Calculated properties

We ran hybrid DFT (HSE06) on a Sb-for-P substitution in Ni5InP (space group P4/mmm) (1-in-4 replacement) and found that its DOS near E_F (about ±0.4 eV) is 0.180 states/eV per atom.
We ran DFT (r2SCAN) on Cu substituting for Ni in Ni3In (space group P63/mmc) (1 in 18) (remark: doubtful) and found that its energy of substitution is 0.03 eV.
When a Sc2IrCoGa4(010) slab (space group Amm2) (slab thickness = 4.1 Å) is calculated with BLYP (remark: doubtful: it includes the strain energy of another functional's geometry), the surface energy σ is 1.08 J m-2.
We ran r²SCAN+SOC on a neutral vacancy on the Rh sublattice in Zr6RhSn (space group Pm-3) (periodic cell with 32 atoms) and found that its DOS near E_F (about ±0.4 eV) is 1.059 states/eV per atom.
We ran WC on PdPtNi3GeSi3 (space group Pm) and found that its ΔH_f is -0.43 eV per atom.
We ran DFT (PBEsol) on a Cd-for-Au substitution in NiAu4Cu2 (space group I4/mmm) (25% Cd doping) and found that its DOS near E_F (about ±0.4 eV) is 0.433 states/eV per atom.
When a CaIn3Bi2(001) slab (space group C2/c) (slab thickness = 4.5 Å) is calculated with DFT (PBEsol), the DOS near E_F (about ±0.2 eV) is 0.553 states/eV per atom.
We ran DFT (PBEsol) on a SrAuP(001) slab (space group P2_13) (slab thickness = 9.8 Å) and found that its surface energy σ is 0.81 J m-2.
When HgZn3O4 (space group Pmn2_1) is calculated with r²SCAN+D4, the calculated largest spacing between adjacent energy levels near the Fermi level is 0.864 eV and the calculated E_LUMO − E_HOMO is 0.117 eV.
We ran LAK on an Ir-for-Ge substitution in A15 niobium-germanium (25% Ir doping) and found that its DOS near E_F (about ±0.4 eV) is 0.837 states/eV per atom.
When a neutral vacancy on the Mg sublattice in Mg2MnSe3 (space group Cm) (periodic cell with 30 atoms) is calculated with DFT (PBEsol) (remark: not the ground state; doubtful: it relaxed to a cell whose proportions differ from the given one's by over 8%), the net μ_spin per cell is 23 Bohr magnetons and the maximum spin magnetic moment on a single atom is 3.979 Bohr magnetons.
We ran DFT (r2SCAN) on a Zn-for-Ir substitution in D019 MoIr3 (1-in-18 replacement) and found that its energy of substitution is 0.71 eV.
We ran hybrid DFT (HSE06) on the (10-11) surface of D019 WIr3 (space group P63/mmc) (6.4 Å film) and found that its electron work function is 4.76 eV.
We ran BEEF-vdW on a neutral vacancy on the Ti sublattice (site 4 of 4) in Ti4TaRu3Al2 (space group P4mm) (40-atom cell, μ_i = μ_i(pure element)) (remark: doubtful: it includes the strain energy of another functional's geometry) and found that its formation enthalpy is 1.26 eV.
When Ta2W3Mo3 (space group Pmm2) is calculated with DFT (r2SCAN), the DOS near E_F (about ±0.4 eV) is 0.442 states/eV per atom.
When a Ba2CaTeO6(110) slab (space group Fm-3m) (slab thickness = 11.8 Å) is calculated with DFT (r2SCAN), the electron affinity is 2.52 eV.
When Ti3Fe2Ga (space group P4/mmm) is calculated with hybrid DFT (HSE06) (remark: doubtful: it includes the strain energy of another functional's geometry), the ΔH_f is -0.08 eV per atom.
When a Rb-for-Cs substitution in CsAlTe3 (space group P2_1/c) (1-in-8 replacement) is calculated with DD-PBE0, the calculated largest spacing between adjacent energy levels near the Fermi level is 2.556 eV and the calculated E_LUMO − E_HOMO is 2.556 eV.
When a BaGa2Al4(100) slab (space group Cmmm) (slab thickness = 9.0 Å) is calculated with hybrid DFT (HSE06) (remark: doubtful), the DOS near E_F (about ±0.2 eV) is 0.332 states/eV per atom.
We ran B3PW91 on potassium pentafluoromanganate(III) (space group P4/mmm) (remark: not the ground state) and found that its net magnetic moment μ is 0.50 μB per atom.
We ran OFR2 on V2In (space group I4/mmm) and found that its DOS near E_F (about ±0.2 eV) is 0.678 states/eV per atom and its mean magnitude of the group velocity on the Fermi surface is 3.576 10⁵ m/s.
We ran r²SCAN+D4 on FrNa2P (space group Pmmn) and found that its ΔH_f is -0.38 eV per atom.
We ran DFT (r2SCAN) on TiMoSeTe3 (space group P-1) and found that its DOS near E_F (about ±0.4 eV) is 0.584 states/eV per atom.
We ran r²SCAN+D3(BJ) on a Nb-for-Si substitution in A15 trimolybdenum silicide (1-in-8 replacement) and found that its DOS near E_F (about ±0.4 eV) is 0.519 states/eV per atom.
When GaAlBAs3 (space group Cm) is calculated with PET-OMAD-S (machine-learned potential), the Debye temperature derived from elastic moduli is 394.6 K.
We ran DFT (r2SCAN) on an ErIr2Si2(100) slab (space group I4/mmm) (slab thickness = 4.0 Å) (remark: doubtful) and found that its surface energy σ is 2.10 J m-2.
When a neutral vacancy on the O sublattice (site 3 of 4) in Mg4SnSiO8 (space group P3m1) (42-atom cell, μ_i = μ_i(pure element)) is calculated with DFT (PBEsol), the formation enthalpy is 6.12 eV.
When a neutral vacancy on the Bi sublattice in BaPd4Bi2 (space group P4_2/mnm) (28-atom cell, μ_i = μ_i(pure element)) is calculated with DFT-LDA (remark: doubtful: it includes the strain energy of another functional's geometry), the formation enthalpy is 1.86 eV.
When an IrCo4(101) slab (space group I4/mmm) (slab thickness = 7.6 Å) is calculated with DFT (r2SCAN) (remark: doubtful: it includes the strain energy of another functional's geometry), the surface energy σ is 2.48 J m-2.
When a CsUAgSe3(110) slab (space group Cmcm) (slab thickness = 12.1 Å) is calculated with DFT-LDA, the electron work function is 3.95 eV.
When a Pt-for-Pd substitution (site 2 of 2) in HfFePd6 (space group P6_3/mmc) (1-in-24 replacement) is calculated with PET-OMat-S (machine-learned potential), the energy of substitution is -0.25 eV.
We ran DFT (PBEsol) on Au5AgGa (space group P4/mmm) and found that its DOS near E_F (about ±0.4 eV) is 0.306 states/eV per atom.